{"formula": "YCo4Ge6", "sg": "I-42m", "xc": "r2SCAN meta-GGA", "lowest mode Grüneisen parameter among Γ-point phonons above 50 cm⁻¹": 0.99, "mode Grüneisen parameter of the highest-frequency zone-center phonon": 2.11, "frequency shift per unit pressure of the highest Gamma-point phonon [cm⁻¹ per GPa]": 5.00, "highest zone-centre vibrational wavenumber excluding the longitudinal-optical (LO) shift [cm-1]": 339, "pressure coefficient of the highest-frequency Raman mode [cm⁻¹ per GPa]": 5.00, "bulk modulus under hydrostatic pressure [GPa]": 143}
{"formula": "ZrPdGe", "sg": "Pnma", "xc": "r2SCAN meta-GGA", "lowest mode Grüneisen parameter among Γ-point phonons above 50 cm⁻¹": 1.61, "mode Grüneisen parameter of the highest-frequency zone-center phonon": 2.00, "frequency shift per unit pressure of the highest Gamma-point phonon [cm⁻¹ per GPa]": 3.15, "highest zone-centre vibrational wavenumber excluding the longitudinal-optical (LO) shift [cm-1]": 252, "pressure coefficient of the highest-frequency Raman mode [cm⁻¹ per GPa]": 3.15, "bulk modulus under hydrostatic pressure [GPa]": 160}
{"formula": "MoGe2", "sg": "Pnma", "xc": "r2SCAN meta-GGA", "lowest mode Grüneisen parameter among Γ-point phonons above 50 cm⁻¹": 0.91, "mode Grüneisen parameter of the highest-frequency zone-center phonon": 1.71, "frequency shift per unit pressure of the highest Gamma-point phonon [cm⁻¹ per GPa]": 2.98, "highest zone-centre vibrational wavenumber excluding the longitudinal-optical (LO) shift [cm-1]": 298, "pressure coefficient of the highest-frequency Raman mode [cm⁻¹ per GPa]": 2.94, "bulk modulus under hydrostatic pressure [GPa]": 171}
{"formula": "Nb2NiSi2", "sg": "P4/mbm", "xc": "r2SCAN meta-GGA", "lowest mode Grüneisen parameter among Γ-point phonons above 50 cm⁻¹": 1.41, "mode Grüneisen parameter of the highest-frequency zone-center phonon": 1.41, "frequency shift per unit pressure of the highest Gamma-point phonon [cm⁻¹ per GPa]": 3.62, "highest zone-centre vibrational wavenumber excluding the longitudinal-optical (LO) shift [cm-1]": 520, "pressure coefficient of the highest-frequency Raman mode [cm⁻¹ per GPa]": 3.62, "bulk modulus under hydrostatic pressure [GPa]": 202}
{"formula": "InGeTe3", "sg": "P-31m", "xc": "r2SCAN+rVV10", "lowest mode Grüneisen parameter among Γ-point phonons above 50 cm⁻¹": -0.38, "mode Grüneisen parameter of the highest-frequency zone-center phonon": 0.33, "pressure coefficient of the highest-frequency Raman mode [cm⁻¹ per GPa]": 4.18, "frequency shift per unit pressure of the highest Gamma-point phonon [cm⁻¹ per GPa]": 4.18, "highest zone-centre vibrational wavenumber excluding the longitudinal-optical (LO) shift [cm-1]": 286, "bulk modulus under hydrostatic pressure [GPa]": 23}
{"formula": "α-cristobalite GaPO4", "xc": "r2SCAN meta-GGA", "lowest mode Grüneisen parameter among Γ-point phonons above 50 cm⁻¹": -0.12, "mode Grüneisen parameter of the highest-frequency zone-center phonon": -0.08, "frequency shift per unit pressure of the highest Gamma-point phonon [cm⁻¹ per GPa]": -4.44, "highest zone-centre vibrational wavenumber excluding the longitudinal-optical (LO) shift [cm-1]": 1182, "dω/dP of the highest-frequency Raman mode [cm⁻¹ per GPa]": -4.44, "bulk modulus under hydrostatic pressure [GPa]": 21}
{"formula": "SrAg2GeTe4", "sg": "I222", "xc": "r2SCAN meta-GGA", "lowest mode Grüneisen parameter among Γ-point phonons above 50 cm⁻¹": -0.33, "mode Grüneisen parameter of the highest-frequency zone-center phonon": 0.33, "frequency shift per unit pressure of the highest Gamma-point phonon [cm⁻¹ per GPa]": 3.03, "highest zone-centre vibrational wavenumber excluding the longitudinal-optical (LO) shift [cm-1]": 225, "pressure coefficient of the highest-frequency Raman mode [cm⁻¹ per GPa]": 3.03, "bulk modulus under hydrostatic pressure [GPa]": 24}
{"formula": "stannite Cu2ZnSiTe4", "sg": "I-42m", "xc": "r2SCAN+rVV10", "lowest mode Grüneisen parameter among Γ-point phonons above 50 cm⁻¹": -1.52, "mode Grüneisen parameter of the highest-frequency zone-center phonon": 1.15, "pressure coefficient of the highest-frequency Raman mode [cm⁻¹ per GPa]": 6.74, "frequency shift per unit pressure of the highest Gamma-point phonon [cm⁻¹ per GPa]": 6.74, "highest zone-centre vibrational wavenumber excluding the longitudinal-optical (LO) shift [cm-1]": 352, "bulk modulus under hydrostatic pressure [GPa]": 60}
{"formula": "CaPtGe2", "sg": "Immm", "xc": "r2SCAN meta-GGA", "lowest mode Grüneisen parameter among Γ-point phonons above 50 cm⁻¹": -0.04, "mode Grüneisen parameter of the highest-frequency zone-center phonon": 2.28, "frequency shift per unit pressure of the highest Gamma-point phonon [cm⁻¹ per GPa]": 6.17, "highest zone-centre vibrational wavenumber excluding the longitudinal-optical (LO) shift [cm-1]": 266, "pressure coefficient of the highest-frequency Raman mode [cm⁻¹ per GPa]": 6.17, "bulk modulus under hydrostatic pressure [GPa]": 98}
{"formula": "HfPtGe", "sg": "Pnma", "xc": "r2SCAN meta-GGA", "lowest mode Grüneisen parameter among Γ-point phonons above 50 cm⁻¹": 1.63, "mode Grüneisen parameter of the highest-frequency zone-center phonon": 1.79, "frequency shift per unit pressure of the highest Gamma-point phonon [cm⁻¹ per GPa]": 2.43, "highest zone-centre vibrational wavenumber excluding the longitudinal-optical (LO) shift [cm-1]": 257, "pressure coefficient of the highest-frequency Raman mode [cm⁻¹ per GPa]": 2.43, "bulk modulus under hydrostatic pressure [GPa]": 189}
{"formula": "Ti2ZnGe3", "sg": "Amm2", "xc": "r2SCAN meta-GGA", "lowest mode Grüneisen parameter among Γ-point phonons above 50 cm⁻¹": 1.36, "mode Grüneisen parameter of the highest-frequency zone-center phonon": 1.51, "frequency shift per unit pressure of the highest Gamma-point phonon [cm⁻¹ per GPa]": 4.04, "highest zone-centre vibrational wavenumber excluding the longitudinal-optical (LO) shift [cm-1]": 310, "pressure coefficient of the highest-frequency Raman mode [cm⁻¹ per GPa]": 4.04, "bulk modulus under hydrostatic pressure [GPa]": 116}
{"formula": "Cu2HgSnTeS3", "sg": "Cm", "xc": "r2SCAN+rVV10", "lowest mode Grüneisen parameter among Γ-point phonons above 50 cm⁻¹": -0.33, "mode Grüneisen parameter of the highest-frequency zone-center phonon": 1.51, "pressure coefficient of the highest-frequency Raman mode [cm⁻¹ per GPa]": 7.40, "frequency shift per unit pressure of the highest Gamma-point phonon [cm⁻¹ per GPa]": 7.40, "highest zone-centre vibrational wavenumber excluding the longitudinal-optical (LO) shift [cm-1]": 329, "bulk modulus under hydrostatic pressure [GPa]": 67}